According to PBE, Mn2FeSbO6 in #146 has a calculated band-gap energy of 0.1 eV.
At the r2SCAN+rVV10 level, Tl2Pt3S4 in #166 shows a calculated band-gap energy of 1.1 eV.
According to r2SCAN+D4, C3S2Cl4 in #2 has a calculated band-gap energy of 2.1 eV.
At the HSE06 level, PdTeI4 in #14 shows a calculated band-gap energy of 1.1 eV.
At the HSE06 level, Cs3Au2I in #65 shows a calculated band-gap energy of 2.2 eV.
According to an optimally tuned hybrid with spin-orbit coupling, Cu3PS4 in I-42m has a calculated band-gap energy of 2.5 eV.
According to HSE06+D3, γ-SnF2 in #92 has a calculated band-gap energy of 4.2 eV.
According to r2SCAN, NaTaSb2O6 in P-31c has a calculated band-gap energy of 3.2 eV.
According to HSE06, Bi4MgTe7 in #164 has a calculated band-gap energy of 1.0 eV.
According to HSE06, Pb3SiO5 in R3 has a calculated band-gap energy of 2.7 eV.
At the r2SCAN level, Li3Ir2Si6 in #156 shows a calculated band-gap energy of 0.0 eV.
At the HSE06+D3 level, FrBeHBr2 in #19 shows a calculated band-gap energy of 5.9 eV.
At the HSE06 level, Ca(N3)2 in Fddd shows a calculated band-gap energy of 4.8 eV.
At the HSEsol level, Rb2CuCl3 in #62 shows a calculated band-gap energy of 3.8 eV.
According to r2SCAN0, Fr2KYCl6 in P-3m1 has a calculated band-gap energy of 7.2 eV.
According to HSE06, LiBiO2 in #99 has a calculated band-gap energy of 2.3 eV.